Computed values

At the PW6B95-D3(BJ)//ωB97X-D3(BJ) level, the product complex of the gas-phase ligand exchange SnHCl3 + AlH3 → SnH2Cl2 + AlH2Cl (singlet) (remark: not checked against measurements) shows a relative enthalpy at 298 K (vs. separated reactants) of -147.1 kJ/mol.
At the PBE0-D3(BJ)//ωB97X-D3(BJ) level, the prereactive complex in the gas-phase abstraction reaction of Br atoms with RhH(CO)4 forming Rh(CO)4 and HBr (doublet) (remark: not checked against measurements) shows a relative enthalpy at 298 K (vs. separated reactants) of -73.2 kJ/mol.
According to PBE0-D3(BJ)//ωB97X-D3(BJ), the product complex of the gas-phase protolysis WOF3I + HI → WOF2I2 + HF (singlet) (remark: not checked against measurements) has a relative enthalpy at 298 K (vs. separated reactants) of -7.5 kJ/mol.
According to PW6B95-D3(BJ)//ωB97X-D3(BJ), the product complex of the gas-phase abstraction Cu(iPr-amd) + NH2 → Cu(CH3CH(CH3)NC(CH3)NC(CH3)CH3) + NH3 (doublet; iPr-amd: N,N'-diisopropylacetamidinate) (remark: not checked against measurements) has a relative enthalpy at 298 K (vs. separated reactants) of -217.3 kJ/mol.
According to PBE0-D3(BJ)//ωB97X-D3(BJ), the product complex of the gas-phase ligand exchange WOF4 + SiH(CH3)3 → WH(O)F3 + SiF(CH3)3 (singlet) (remark: not checked against measurements) has a relative enthalpy at 298 K (vs. separated reactants) of -59.1 kJ/mol.
According to PW6B95-D3(BJ)//ωB97X-D3(BJ), the reactant complex (RC) of the silylation MoI4(g) + Si2H6(g) → Mo(SiH3)I3(g) + SiH3I(g) (triplet) (remark: not checked against measurements) has a relative enthalpy at 298 K (vs. separated reactants) of -17.0 kJ/mol.
According to r2SCAN-D4//ωB97X-D3(BJ), the entrance-channel complex of the gas-phase TaH2Br3 + AlH3 → TaH3Br2 + AlH2Br exchange reaction (singlet) (remark: not checked against measurements) has a relative enthalpy at 298 K (vs. separated reactants) of -139.6 kJ/mol.
At the r2SCAN-D4//ωB97X-D3(BJ) level, the entrance-channel complex of the gas-phase GaF3 + SiH(CH3)3 → GaHF2 + SiF(CH3)3 exchange reaction (singlet) (remark: not checked against measurements) shows a relative enthalpy at 298 K (vs. separated reactants) of -76.8 kJ/mol.
According to r2SCAN-D4//ωB97X-D3(BJ), an intermediate of the gas-phase ligand exchange Ru(EtCp)(dmpd) + AlCl3 → Ru(EtCp)Cl + Al(dmpd)Cl2 (singlet, with both the old and the new bonds; dmpd: 2,4-dimethylpentadienyl) (remark: not checked against measurements) has a relative enthalpy at 298 K (vs. separated reactants) of -62.8 kJ/mol.
At the PBE0-D3(BJ)//ωB97X-D3(BJ) level, the product complex of the gas-phase reaction MoH2Cp2 + Si(OH)3(Si(OH)3) → MoH(Si(OH)3)Cp2 + SiH(OH)3 (singlet; second reactant: a molecular model of an oxygen vacancy, which is an Si-Si bond; surface modeled: silica) (remark: not checked against measurements) shows a relative enthalpy at 298 K (vs. separated reactants) of -109.2 kJ/mol.
At the ωB97M-V//ωB97X-D3(BJ) level, the product complex of the gas-phase protolysis MnCp2 + HBr → MnCpBr + CpH (sextet) (remark: not checked against measurements; a ground state's spin is unsure) shows a relative enthalpy at 298 K (vs. separated reactants) of -98.6 kJ/mol.
At the ωB97M-V//ωB97X-D3(BJ) level, an intermediate in the gas-phase exchange of ligands between WBr5 and Al(CH3)2Cl to give WBr4Cl and Al(CH3)2Br (doublet, with both the old and the new bonds) (remark: not checked against measurements; strong spin-orbit coupling is left out) shows a relative enthalpy at 298 K (vs. separated reactants) of -95.0 kJ/mol.
According to PW6B95-D3(BJ)//ωB97X-D3(BJ), the product complex of the gas-phase ligand exchange Rh(C2H4)2(acac) + AlCl3 → Rh(C2H4)2Cl + Al(acac)Cl2 (singlet; acac: acetylacetonate) (remark: not checked against measurements) has a relative enthalpy at 298 K (vs. separated reactants) of -194.9 kJ/mol.
At the r2SCAN-D4//ωB97X-D3(BJ) level, the product complex of the gas-phase ligand exchange Ti(CH3)3Cl + Al(CH3)3 → Ti(CH3)4 + Al(CH3)2Cl (singlet) (remark: not checked against measurements) shows a relative enthalpy at 298 K (vs. separated reactants) of -30.7 kJ/mol.
At the r2SCAN-D4//ωB97X-D3(BJ) level, the reactant complex for gas-phase oxidative addition of H2S to RhCl3 to give RhH(SH)Cl3 (singlet) (remark: not checked against measurements; a ground state's spin is unsure) shows a relative enthalpy at 298 K (vs. separated reactants) of -110.0 kJ/mol.
At the PW6B95-D3(BJ)//ωB97X-D3(BJ) level, the product complex of the gas-phase ligand exchange RuHCl3 + AlH3 → RuH2Cl2 + AlH2Cl (singlet) (remark: not checked against measurements; a ground state's spin is unsure) shows a relative enthalpy at 298 K (vs. separated reactants) of -294.1 kJ/mol.